2H-molybdenum(IV) telluride, Hf atom occupying a Mo lattice site by r2SCAN+rVV10 → distance from the Hf atom to its nearest neighbour, Te (charge -1) 2.81 Å, displacement of the Hf atom from the lattice site (charge -1) 0.02 Å